Calculations on the reaction [C6H6N]* + Si(NCO)4 → NCO* + [C6H6N]Si(NCO)3 at a full inhibitor layer of aniline (bound by aniline → C6H6N* + ½ H2; 5.4 per nm²), less one molecule per cell, on bare Cu(111) (1.48 nm² cell, gas at 10 Pa) with transition-state theory on rev-vdW-DF2//r2SCAN+rVV10 (remark: not checked against measurements; a higher saddle may lie on the way; a lower path may exist; an inhibitor lifts off the surface, over an unknown barrier; an unconfirmed saddle; its electronic state is in doubt; the true top may be higher; with estimated vibrations) yield a log10 of the site-normalised net rate (s⁻¹) at 150 °C, parallel reactions not considered of -12.1, a log10 of the site-normalised net rate (s⁻¹) at 250 °C, parallel reactions not considered of -10.2 and a log10 of the site-normalised net rate (s⁻¹) at 350 °C, parallel reactions not considered of -8.9.
With HSE06-D3(BJ)//r2SCAN+rVV10, we obtain for the reaction [C6H5N]H* + Ru(EtCp)2 → [C6H5N]Ru(EtCp)* + EtCpH (Ru(EtCp)2 = bis(ethylcyclopentadienyl)ruthenium) at a full inhibitor layer of aniline (bound by aniline + OH* → C6H6N* + H2O; 4.6 per nm²) on m-HfO2(-111) with surface hydroxyls present as bridging OH (2.3 nm⁻²) and terminal OH (2.3 nm⁻²) (1.31 nm² cell) (remark: not checked against measurements; from a constrained structure, not a true saddle) an apparent barrier (transition state vs. separated reactants) of 10.04 eV and a surface reaction barrier starting from the adsorbed state of 10.69 eV.
With r2SCAN+rVV10, we obtain for the reaction [C4H9S]* + RuCpEt(CO)2 → [C4H9S]Ru(C5H5)Et(CO)* + CO (RuCpEt(CO)2 = dicarbonyl(cyclopentadienyl)(ethyl)ruthenium) at a full inhibitor layer of butanethiol (bound by BuSH → C4H9S* + ½ H2; 5.6 per nm²) on clean (100) surface of TiN (1.78 nm² cell) (remark: not checked against measurements; from a constrained structure, not a true saddle; the reference layer relaxed to a lower form) an apparent barrier (transition state vs. separated reactants) of 4.92 eV.
With transition-state theory on optB88-vdW//r2SCAN+rVV10, we obtain for the reaction C2H6Si* → CH3* + CH3Si* at a full inhibitor layer of dichlorodimethylsilane (bound by SiMe2Cl2 → SiC2H6* + 2 Cl*; 2.0 per nm²) on clean W(110) (1.48 nm² cell) (remark: r2SCAN+rVV10 missed its lab check on layers' densities and losses; faster ways of decomposing weren't searched; other bonds change too; the product can fall back, so it assumes a further step that takes 1 s; the products may lie far above their lowest places; with estimated vibrations) a log10 of the site-normalised net rate (s⁻¹) at 150 °C, parallel reactions not considered of 0.9, a log10 of the site-normalised net rate (s⁻¹) at 250 °C, parallel reactions not considered of 0.7, a log10 of the site-normalised net rate (s⁻¹) at 350 °C, parallel reactions not considered of 0.5 and a log10 of the site-normalised net rate (s⁻¹) at 450 °C, parallel reactions not considered of 0.4.
With transition-state theory on ωB97M-V//r2SCAN+rVV10, we obtain for MoO2Cl2 adsorbed on a full inhibitor layer of benzoic acid (bound by PhCOOH + OH* → C7H5O2* + H2O; 3.4 per nm²) on OH-terminated amorphous SiO2 (4.1 OH nm⁻²) (1.45 nm² cell, gas at 10 Pa) (remark: not checked against measurements; one patch of a glass that a learned potential made; the slab has a lower form; with estimated vibrations) a log10(equilibrium coverage) of the molecularly adsorbed species at 400 °C, as a fraction of sites and with reactions neglected of -9.4.
Calculations on the reaction C3H7O* + H2 → iPrOH + H* at a full inhibitor layer of isopropanol (bound by iPrOH → C3H7O* + ½ H2; 3.8 per nm²) on clean Ru(0001) (1.57 nm² cell, gas at 10 Pa) with transition-state theory on rev-vdW-DF2//r2SCAN+rVV10 (remark: r2SCAN+rVV10 missed its lab check on layers' densities and losses; a lower path may exist; the adsorbed molecule has a nearly broken bond; the loss may only thin the layer) yield a log10 of the site-normalised net rate (s⁻¹) at 150 °C, parallel reactions not considered of -0.7, a log10 of the site-normalised net rate (s⁻¹) at 250 °C, parallel reactions not considered of 0.0, a log10 of the site-normalised net rate (s⁻¹) at 350 °C, parallel reactions not considered of 0.5 and a log10 of the site-normalised net rate (s⁻¹) at 450 °C, parallel reactions not considered of 0.8.